DFT results

GaB6As (space group C2), neutral arsenic self-interstitial (As_i), supercell of 32 atoms / DFT-PBE / density of states within about 0.4 eV of the Fermi level 0.148 states/eV per atom
SnGe3 (space group Fmm2), neutral germanium vacancy defect (VGe) (next to 3 Ge and 1 Sn), supercell of 32 atoms / DFT-r2SCAN (remark: doubtful: a label or description may not fit the structure that was computed) / density of states within about 0.4 eV of the Fermi level 0.177 states/eV per atom
NbSnS4 (space group P3m1) / rev-vdW-DF2 / density of states within about 0.4 eV of the Fermi level 0.329 states/eV per atom
Lu2CoAl8 (space group Cmmm), Ti substituting for Lu, 1 in 6 / DFT-PBEsol / density of states within about 0.4 eV of the Fermi level 0.327 states/eV per atom
Zr3Sn (space group Fm-3m), neutral Sn-on-Zr antisite (next to 8 Zr), 32-atom cell / r²SCAN+SOC / density of states within about 0.4 eV of the Fermi level 0.980 states/eV per atom
NbWS3Se (space group P3m1), neutral sulfur vacancy defect (VS) (site 1 of 3), supercell of 24 atoms / vdW-DF (remark: doubtful) / density of states within about 0.4 eV of the Fermi level 0.430 states/eV per atom
Re4As6S3 (space group R3m), vanadium incorporated on the rhenium sublattice (next to 3 As, 3 Re and 3 S), 1/8 substitution / DFT-PBE / density of states within about 0.4 eV of the Fermi level 0.282 states/eV per atom
Cd4Se3S (space group Pm-3m) / DFT-PBE (remark: doubtful) / density of states within about 0.4 eV of the Fermi level 0.145 states/eV per atom
In2PSb (space group P3m1), sulfur incorporated on the antimony sublattice (SSb), 11.1% S-doped / DFT-PBEsol (remark: doubtful) / density of states within about 0.4 eV of the Fermi level 0.115 states/eV per atom
MgCd2Ag3 (space group P-3m1) / DFT-PBE / density of states within about 0.4 eV of the Fermi level 0.268 states/eV per atom / highest zone-centre vibration of the computed cell 199.6 cm⁻¹ / Drude plasma energy (mean over directions) 8.027 eV / Drude plasma energy (in the basal plane) 8.114 eV / Drude plasma energy (along c) 7.849 eV / resistivity times mean free path, ρλ (mean over directions) 10.16 10⁻¹⁶ Ω m²
GePb2 (space group I-4m2), neutral germanium antisite on the lead site (GePb) (next to 2 Ge and 2 Pb), supercell of 30 atoms / DFT-r2SCAN / density of states within about 0.4 eV of the Fermi level 0.237 states/eV per atom
HfZr2CN2 (space group P3m1), neutral zirconium vacancy defect (VZr) (next to 6 N), supercell of 24 atoms / DFT-PBEsol / density of states within about 0.4 eV of the Fermi level 0.184 states/eV per atom
Mg3CuO4 (space group Pm-3m), gallium incorporated on the copper sublattice (GaCu), 1/4 substitution / vdW-DF-C09 / density of states within about 0.4 eV of the Fermi level 0.142 states/eV per atom
C15 SrRh2 / DFT-r2SCAN / density of states within about 0.4 eV of the Fermi level 1.076 states/eV per atom
Al6As (space group R-3m), germanium incorporated on the aluminum sublattice (GeAl) (next to 5 Al and 1 As), 8.33% Ge-doped / DFT-r2SCAN (remark: doubtful: the average over energy may be far from the value at the Fermi level itself, and can even change the other way) / density of states within about 0.4 eV of the Fermi level 0.241 states/eV per atom
Sr3Nb2TiO9 (space group P-3m1), neutral niobium vacancy defect (VNb), supercell of 30 atoms / DFT-PBE / density of states within about 0.4 eV of the Fermi level 0.200 states/eV per atom